Computed values

Compound, System, Method, Remark, Result
bare TiN(100) surface, "reaction C4H3S* + H2 → thiophene + H* at a full inhibitor layer of thiophene (bound by thiophene → C4H3S* + ½ H2; 3.9 per nm²), A = 1.78 nm² per cell", r2SCAN+rVV10, this method missed its lab check on layers' densities and losses, Ea from the adsorbed state 0.64 eV; TS energy relative to separated reactants 0.41 eV; E(adsorbed products) − E(separated reactants) -0.23 eV
"amorphous Si3N4 with 4.3 NH2 and 4.3 NH per nm², carrying the product of N-H* + Ru(dmpd)2 → N-Ru(dmpd)* + Hdmpd", "reaction Ru(dmpd)* + H2 → RuH(dmpd)* + H* (with that H on an atom that held the fragment), 1.16 nm² cell", optB88-vdW//r2SCAN+rVV10, not checked against measurements; its edge-sharing tetrahedra may be unusually reactive; one patch of a glass that a learned potential made; the precursor's own reaction is doubtful; the slab has a lower form, Ea from the adsorbed state 0.56 eV; TS energy relative to separated reactants 0.49 eV; E(adsorbed products) − E(separated reactants) -0.21 eV
a-HfO₂ with a surface OH coverage of 6.7 per nm², "reaction O-H* + GaCl3 → O-GaCl2* + HCl, A = 1.19 nm² per cell", HSE06-D3(BJ)//r2SCAN+rVV10, r2SCAN+rVV10 missed its lab check on barriers; a lower path may exist; includes a surface proton's move; one patch of a glass that a learned potential made; the products lie above the transition state; the saddle covers only an earlier part of the step, Ea from the adsorbed state 1.18 eV
a-SiO₂ with a surface OH coverage of 4.1 per nm², "reaction C8H11O2Si* + H2O → C8H12O3Si + H* at a full inhibitor layer of trimethoxy(phenyl)silane (bound by SiPh(OMe)3 + H* → SiC8H11O2* + CH4O; 2.1 per nm²), A = 1.45 nm² per cell", HSE06-D3(BJ)//r2SCAN+rVV10, r2SCAN+rVV10 missed its lab check on layers' densities and losses; a higher saddle may lie on the way; one patch of a glass that a learned potential made; the slab has a lower form, Ea from the adsorbed state 1.69 eV; TS energy relative to separated reactants 1.05 eV
clean Cu(111), "reaction SiMe2Cl2 → SiMe2Cl* + Cl* (SiMe2Cl2 = dichlorodimethylsilane), A = 0.88 nm² per cell", optB88-vdW//r2SCAN+rVV10, r2SCAN+rVV10 missed its lab check on barriers, Ea from the adsorbed state 0.95 eV; TS energy relative to separated reactants 0.44 eV
amorphous Al₂O₃ with a surface F density of 7.2 nm⁻², "reaction F* + Hf(MeCp)2Me(OMe) → OMe* + Hf(MeCp)2MeF (Hf(MeCp)2Me(OMe) = methoxo(methyl)bis(methylcyclopentadienyl)hafnium), A = 2.22 nm² per cell", r2SCAN+rVV10, this method missed its lab check on barriers; a higher saddle may lie on the way; one patch of a glass that a learned potential made; the slab has a lower form, Ea from the adsorbed state 1.17 eV; TS energy relative to separated reactants -1.05 eV
clean W(110), "reaction C11H19O2* + H2 → Hthd + H* at a full inhibitor layer of 2,2,6,6-tetramethyl-3,5-heptanedione (enol) (bound by Hthd → C11H19O2* + ½ H2; 1.3 per nm²), A = 1.48 nm² per cell", RPBE//r2SCAN+rVV10, r2SCAN+rVV10 missed its lab check on layers' densities and losses, "Ea from the adsorbed state 0.79 eV; TS energy relative to separated reactants 0.82 eV; largest Ea from a path minimum 1.80 eV; E(adsorbed products) − E(separated reactants) 0.36 eV; overall reaction energy, separated reactants to separated products -0.36 eV; by-product desorption energy -0.72 eV"
"hydroxylated monoclinic ZrO2(-111), with 4.5 bridging OH per nm², carrying the product of Ru(C6H6)(chd) → Ru(C6H6)* + chd", "reaction Ru(C6H6)* + H2 → RuH(C6H6·H)*, 1.33 nm² cell", optB88-vdW//r2SCAN+rVV10, not checked against measurements; a lower path may exist, Ea from the adsorbed state 0.51 eV; TS energy relative to separated reactants 0.35 eV
amorphous TiO₂ surface with 4.1 OH groups per nm² after tetrakis(dimethylamido)molybdenum reacts with O-H* to form O-Mo(NMe2)3* and release dimethylamine, "reaction Mo(NMe2)3* + H2 → MoH(NMe2)2* + HNMe2, A = 1.46 nm² per cell", r2SCAN+rVV10, not checked against measurements; a lower path may exist; one patch of a glass that a learned potential made; the precursor's own reaction is doubtful, Ea from the adsorbed state 0.73 eV; TS energy relative to separated reactants 0.68 eV
clean Ru(0001), "reaction RuO4 → RuO4* (between the inhibitors) at a full inhibitor layer of butanoic acid (bound by nPrCOOH → C4H7O2* + ½ H2; 6.3 per nm²), A = 1.57 nm² per cell", r2SCAN+rVV10, "not checked against measurements; the adsorbed precursor is ionized, so this holds only at about one per cell; the inhibitors move aside, over an unknown barrier; the top may be a constrained point on the way into the layer", Ea from the adsorbed state 2.54 eV
bare Co(0001), "reaction CoCp(CO)2 → Co(C5H5)(CO)* + CO* (CoCp(CO)2 = dicarbonyl(cyclopentadienyl)cobalt), 0.84 nm² cell", optB88-vdW//r2SCAN+rVV10, r2SCAN+rVV10 missed its lab check on barriers, Ea from the adsorbed state 0.10 eV; TS energy relative to separated reactants -2.34 eV
clean Mo(110), "reaction MoF6 → MoF4* + F* + F* at a full inhibitor layer of aniline (bound by aniline → C6H6N* + ½ H2; 2.6 per nm²), A = 1.54 nm² per cell", r2SCAN+rVV10, "not checked against measurements; the adsorbed precursor is ionized, so this holds only at about one per cell; the inhibitors move aside, over an unknown barrier", Ea from the adsorbed state 0.83 eV
hydroxylated hexagonal La₂O₃(0001) (10.0 OH/nm²), "reaction MoO2Cl2 → MoO2Cl* + Cl*, A = 1.20 nm² per cell", rev-vdW-DF2//r2SCAN+rVV10, "r2SCAN+rVV10 missed its lab check on barriers; a higher saddle may lie on the way; an unconfirmed saddle; includes a surface proton's move; other bonds change too; the slab has a lower form; the surface has many forms, and lower ones may exist", Ea from the adsorbed state 0.10 eV
"Si0.5Ge0.5(100), with OH on each dimer's Si and H on its Ge, on alternate sides of the row", "reaction O-H* + RuO4 → O-RuO3(OH)*, 1.22 nm² cell", r2SCAN+rVV10, "this method missed its lab check on barriers; a lower path may exist; a lower, reacted state exists; an electron probably moves on adsorption; one random arrangement of the alloy", Ea from the adsorbed state 0.48 eV
"silicon (100) surface, 2×1 dimer reconstruction, with one chlorine atom on each dimer atom", "reaction Mo(PhEt)2 → Mo(PhEt)* + PhEt (Mo(PhEt)2 = bis(ethylbenzene)molybdenum), A = 1.18 nm² per cell", optB88-vdW//r2SCAN+rVV10, "r2SCAN+rVV10 missed its lab check on barriers; a lower path may exist; an electron probably moves on adsorption; from a constrained structure, not a true saddle; its electronic state is in doubt", Ea from the adsorbed state 2.07 eV
"non-crystalline RuO₂ skin on Ru(0001) carrying 3.8 OH groups per nm² (native oxide of ruthenium, modelled)", "reaction Ru(chd)(CO)3 → Ru(chd)(CO)2* + CO (Ru(chd)(CO)3 = tricarbonyl(1,3-cyclohexadiene)ruthenium), A = 1.57 nm² per cell", r2SCAN+rVV10, "this method missed its lab check on barriers; a lower, reacted state exists; a structure isn't fully relaxed; one patch of a glass that a learned potential made; other bonds change too", Ea from the adsorbed state 0.64 eV